DFT results

Formula  Case  Theory  Remark  Result
an Al vacancy near the interface of Al2O3 on Al0.25Ga0.75N(0001)  3.4 Å into the Al0.25Ga0.75N from interface 1, the Ga face, (0001), of Al0.25Ga0.75N against Al2O3, at a site bonded to 4 N  DFT-HSE06  one site in one model  net spin polarization N↑ − N↓ in charge state -3 0.00 μB; minimum nitrogen–nitrogen separation across the vacancy in the -3 charge state 3.50 angstrom
As vacancy near the pseudomorphic In₀.₅Al₀.₅As/In₀.₅Ga₀.₅As(001) interface  depth in In₀.₅Al₀.₅As = 5.1 Å relative to interface 1, first-shell neighbours 2×Al, 2×In  DFT-HSE06  one site in one model  net spin polarization N↑ − N↓ in charge state 0 1 μB; minimum indium–indium separation across the vacancy in the 0 charge state 3.04 angstrom; peak single-atom spin from Hirshfeld population analysis, on Al, in the 0 charge state 0.28 μB
near-interface V_Ga at HfO₂/GaN(0001)  GaN (000-1) N-face against HfO₂, interface 2, 1.6 Å into GaN, site bonded to 4 N  DFT-HSE06  one site in one model  net spin polarization N↑ − N↓ in charge state +2 1 μB; minimum nitrogen–nitrogen separation across the vacancy in the +2 charge state 1.16 angstrom; peak single-atom spin from Hirshfeld population analysis, on N, in the +2 charge state 0.45 μB
O vacancy with added NH near the interface of SiO2 on the polar faces of 4H-SiC (model 3)  0.8 Å into the a-SiO₂ from interface 1, (0001) Si face of 4H-SiC in contact with SiO₂  DFT-HSE06  one site in one model; the passivant doesn't stay bonded at the defect  net spin polarization N↑ − N↓ in charge state -2 0.00 μB
near-interfacial germanium vacancy in a SiO₂/Si₀.₅Ge₀.₅ heterostructure ((001) orientation, Si₀.₅Ge₀.₅ strained to match Si)  depth in Si₀.₅Ge₀.₅ = 6.2 Å relative to interface 2, first-shell neighbours 2×Ge, 2×Si  DFT-HSE06  one site in one model  net spin polarization N↑ − N↓ in charge state -1 1 μB; shortest Si-Ge distance across the vacancy in charge state -1 2.97 angstrom; peak single-atom spin from Hirshfeld population analysis, on Si, in the -1 charge state 0.24 μB
one P atom on free-standing pristine monolayer 1H-MoS2  where it lands  rev-vdW-DF2 on r²SCAN+rVV10 geometries  -  total magnetic moment μ_tot (spin contribution) 1 μB
interstitial O near the interface of monoclinic HfO2(001) on amorphous SiO2  0.3 Å into the monoclinic HfO2 from interface 2, bonded to 2 O at charge +2, bonded to 2 Hf + 1 Si at charge -2  DFT-HSE06  one site in one model; the defect moves or rebonds away from this site; its depth differs with its charge  net spin polarization N↑ − N↓ in charge state +1 1 μB; length of the shortest bond formed by the O atom, with Si, charge state +1 1.593 angstrom; IAO charge on the oxygen atom (q = +1) -0.92 e; peak single-atom spin from Hirshfeld population analysis, on O, in the +1 charge state 0.55 μB
near-interface Si vacancy with added H at Si₃N₄ on Si(001)  3.8 angstroms inside the silicon from interface 1  DFT-HSE06  one site in one model; the passivant doesn't stay bonded at the defect; its rebonding leaves an atom further out short of a bond  net spin polarization N↑ − N↓ in charge state +2 1 μB; length of the shortest bond formed by the H atom, with Si, charge state +2 1.501 angstrom; IAO charge on the hydrogen atom (q = +2) -0.15 e; peak single-atom spin from Hirshfeld population analysis, on Si, in the +2 charge state 0.46 μB
O vacancy with added N near the interface of SiO₂ on the polar faces of GaN  GaN(0001)/a-SiO₂, Ga face, interface 1, distance 0.7 Å into a-SiO₂  DFT-HSE06  one site in one model  net spin polarization N↑ − N↓ in charge state 0 1 μB; length of the shortest bond formed by the N atom, with Si, charge state 0 1.770 angstrom; IAO charge on the nitrogen atom (q = 0) -0.66 e; peak single-atom spin from Hirshfeld population analysis, on N, in the 0 charge state 0.72 μB
one CO molecule on free-standing monolayer H-phase MoS₂ with a seven-atom vacancy of one Mo and its six S neighbours  at its physisorption site  HSE06-D3(BJ) on r²SCAN+rVV10 geometries  the molecule can also react with the sheet  total magnetic moment μ_tot (spin contribution) 6 μB; maximum magnitude of an atomic moment opposed to the main moment, PAW-sphere integrated 0.24 μB; largest on-site moment in the PAW sphere, magnitude 1.12 μB; theoretical E_LUMO − E_HOMO at Γ (74 sheet atoms per periodic cell) 0.67 eV
C on O's site with added F near the interface of amorphous SiO2 on amorphous InGaZnO4 (model 2)  3.7 Å into the amorphous InGaZnO4 from interface 1  DFT-HSE06  one site in one model  net spin polarization N↑ − N↓ in charge state +3 0.00 μB
N on O's site near the interface of amorphous Al2O3 on amorphous InGa3Zn2O8  1.1 Å into the amorphous InGa3Zn2O8 from interface 1, at a site bonded to 2 Ga + 1 In  DFT-HSE06  one site in one model; its depth differs with its charge  net spin polarization N↑ − N↓ in charge state +4 1 μB; length of the shortest bond formed by the N atom, with O, charge state +4 1.308 angstrom; IAO charge on the nitrogen atom (q = +4) 0.18 e; peak single-atom spin from Hirshfeld population analysis, on N, in the +4 charge state 0.55 μB
O vacancy plus H close to the interface between orthorhombic-phase Hf₀.₅Zr₀.₅O₂(100) and amorphous SiO₂  5.7 Å deep in a-SiO₂, measured from interface 1  DFT-HSE06  one site in one model; the passivant doesn't stay bonded at the defect; its depth differs with its charge  net spin polarization N↑ − N↓ in charge state +2 1 μB; length of the shortest bond formed by the H atom, with O, charge state +2 0.959 angstrom; IAO charge on the hydrogen atom (q = +2) 0.44 e; peak single-atom spin from Hirshfeld population analysis, on Si, in the +2 charge state 0.67 μB
interstitial O near SiO₂-covered polar faces of Al₀.₂₅Ga₀.₇₅N  0.4 Å into the amorphous SiO2 from interface 2, the N face, (000-1), of Al0.25Ga0.75N against SiO2, bonded to 1 N + 1 Si at charge +1, bonded to 1 Al + 1 Ga + 1 Si at charge -2  DFT-HSE06  one site in one model  net spin polarization N↑ − N↓ in charge state 0 0.00 μB; length of the shortest bond formed by the O atom, with N, charge state 0 1.440 angstrom; IAO charge on the oxygen atom (q = 0) -0.55 e
one S atom on free-standing monolayer h-BN with a four-atom hole (one N and its three neighbours) whose 6 rim atoms are replaced by O  at the transition state for passing through  rev-vdW-DF2 on r²SCAN+rVV10 geometries  a lower path may be missing  total magnetic moment μ_tot (spin contribution) 2 μB
a Si dangling bond (backed by two N and one O) with Al in place of the Si near the interface of SiO2 on Si3N4  0.7 Å into the amorphous Si3N4 from interface 2  DFT-HSE06  one site in one model  net spin polarization N↑ − N↓ in charge state -1 1 μB; length of the shortest bond formed by the Al atom, with O, charge state -1 1.757 angstrom; IAO charge on the aluminum atom (q = -1) 0.82 e; peak single-atom spin from Hirshfeld population analysis, on Al, in the -1 charge state 0.59 μB
As dangling bond (backed by two Ga and one As) with added NH2 near the interface of Al2O3 on As-terminated GaAs(001)  in the GaAs layer, 1.2 Å from its lower arsenic-terminated (001) boundary with Al₂O₃ (interface 2)  DFT-HSE06  one site in one model; the passivant also bonds to other atoms  net spin polarization N↑ − N↓ in charge state 0 0.00 μB
oxygen vacancy (V_O) in the vicinity of the HfSiO₄/Si(001) interface  Si-coordinated site (CN = 2) in a-HfSiO₄, d = 0.8 Å from interface 1, upper Si(001) face in contact with HfSiO₄  DFT-HSE06  one site in one model  net spin polarization N↑ − N↓ in charge state 0 0.00 μB; minimum silicon–silicon separation across the vacancy in the 0 charge state 2.48 angstrom
2 added H at a regular Si-Si bond near the Si₄O₅N₂/Si(001) interface  1.0 angstroms inside the silicon from interface 1  DFT-HSE06  one site in one model; its rebonding leaves an atom further out short of a bond; the defect moves or rebonds away from this site  net spin polarization N↑ − N↓ in charge state +1 1 μB; peak single-atom spin from Hirshfeld population analysis, on Si, in the +1 charge state 0.49 μB
interfacial In dangling bond backed by two P and one O, with F added, in Al₂O₃ on In-terminated InP(001)  depth 0.3 Å in InP from interface 2, between its lower cation-terminated (001) face and Al₂O₃  DFT-HSE06  one site in one model; the passivant also bonds to other atoms  net spin polarization N↑ − N↓ in charge state 0 0.00 μB; length of the shortest bond formed by the F atom, with In, charge state 0 2.163 angstrom; IAO charge on the fluorine atom (q = 0) -0.56 e
H-decorated O vacancy near the interface of amorphous ZrO₂ on amorphous Al₂O₃  5.2 Å deep in a-Al₂O₃, measured from interface 1  DFT-HSE06  one site in one model; the passivant doesn't stay bonded at the defect  net spin polarization N↑ − N↓ in charge state +2 1 μB; length of the shortest bond formed by the H atom, with O, charge state +2 0.984 angstrom; IAO charge on the hydrogen atom (q = +2) 0.38 e; peak single-atom spin from Hirshfeld population analysis, on Al, in the +2 charge state 0.34 μB
one P atom + pristine 1L-WSe₂ (1H phase, no substrate)  at its landing site  rev-vdW-DF2 on r²SCAN+rVV10 geometries  -  total magnetic moment μ_tot (spin contribution) 1 μB
interstitial Cu near the interface of amorphous HfO2 on amorphous In3GaZn2O8  0.5 Å into the amorphous In3GaZn2O8 from interface 2, bonded to 4 O + 1 Zn at charge +3, bonded to 2 O + 1 Zn at charge +1  DFT-HSE06  one site in one model  net spin polarization N↑ − N↓ in charge state +1 0.00 μB; length of the shortest bond formed by the Cu atom, with O, charge state +1 1.880 angstrom; IAO charge on the copper atom (q = +1) 0.71 e
Hf_Si near the HfO₂/Si(001) interface  2.7 Å into the Si from interface 2, the lower (001) face of Si against HfO2, at a site bonded to 4 Si  DFT-HSE06  one site in one model; its depth differs with its charge  net spin polarization N↑ − N↓ in charge state +2 0.00 μB; length of the shortest bond formed by the Hf atom, with Si, charge state +2 2.581 angstrom; IAO charge on the hafnium atom (q = +2) 0.61 e